First-principles data

1. Y4AuTeS2 [P2/m]: r2SCAN distance between the nearest yttrium and sulfur atoms 2.74 Å, distance between the nearest yttrium and gold atoms 2.94 Å, distance between the nearest yttrium and tellurium atoms 3.03 Å
2. Fe5Ga3Si2 [Cmcm, #63]: r2SCAN distance between the nearest iron and silicon atoms 2.41 Å, distance between the nearest iron and gallium atoms 2.42 Å
3. Fr5BrF4 [C2/m]: r2SCAN+rVV10 distance between the nearest francium and fluorine atoms 2.96 Å, distance between the nearest francium and bromine atoms 3.51 Å
4. Ba3CeSn2O9 [P-3m1, #164]: r2SCAN distance between the nearest tin and oxygen atoms 2.05 Å, distance between the nearest cerium and oxygen atoms 2.21 Å, distance between the nearest barium and oxygen atoms 2.95 Å
5. Ni4Cu4Ga [I4/mmm]: r2SCAN shortest Ni–Ni bond length 2.43 Å, distance between the nearest nickel and copper atoms 2.47 Å, distance between the nearest nickel and gallium atoms 2.51 Å
6. ZrPdZn2 [F-43m]: r2SCAN distance between the nearest palladium and zinc atoms 2.75 Å, distance between the nearest zirconium and palladium atoms 2.75 Å, distance between the nearest zirconium and zinc atoms 2.75 Å
7. YFe [R-3m, #166]: r2SCAN+rVV10 shortest Fe–Fe bond length 2.34 Å, distance between the nearest yttrium and iron atoms 2.84 Å
8. RbBaAsSe4 [P2_1/m, #11]: r2SCAN+rVV10 distance between the nearest arsenic and selenium atoms 2.30 Å, distance between the nearest barium and selenium atoms 3.25 Å, distance between the nearest rubidium and selenium atoms 3.50 Å
9. Sr2IrSi [Amm2, #38]: r2SCAN distance between the nearest iridium and silicon atoms 2.32 Å, distance between the nearest strontium and silicon atoms 3.17 Å, distance between the nearest strontium and iridium atoms 3.18 Å
10. Hf3Ir2CuAl3 [P-62m, #189]: r2SCAN distance between the nearest copper and aluminum atoms 2.50 Å, distance between the nearest iridium and aluminum atoms 2.71 Å, distance between the nearest hafnium and iridium atoms 2.76 Å
11. potassium thiobenzoate (C7H5KOS) [C2/c, #15]: r2SCAN+rVV10 distance between the nearest hydrogen and carbon atoms 1.08 Å, distance between the nearest carbon and oxygen atoms 1.24 Å, shortest C–C bond length 1.39 Å, distance between the nearest carbon and sulfur atoms 1.73 Å, distance between the nearest potassium and oxygen atoms 2.62 Å
12. Rb2SrCaCl6 [P21/c]: r2SCAN+rVV10 distance between the nearest calcium and chlorine atoms 2.71 Å, distance between the nearest strontium and chlorine atoms 2.84 Å, distance between the nearest rubidium and chlorine atoms 3.26 Å
13. ZnAl [R-3m, #166]: r2SCAN distance between the nearest zinc and aluminum atoms 2.75 Å
14. Ba3RuN3 [Cmcm, #63]: r2SCAN distance between the nearest ruthenium and nitrogen atoms 1.85 Å, distance between the nearest barium and nitrogen atoms 2.65 Å
15. LiNpVO6 [P-1, #2]: r2SCAN+U distance between the nearest vanadium and oxygen atoms 1.68 Å, distance between the nearest neptunium and oxygen atoms 1.77 Å, distance between the nearest lithium and oxygen atoms 2.05 Å
16. Rb2CdSnCl6 [R-3, #148]: r2SCAN+rVV10 distance between the nearest cadmium and chlorine atoms 2.61 Å, distance between the nearest tin and chlorine atoms 2.78 Å, distance between the nearest rubidium and chlorine atoms 3.29 Å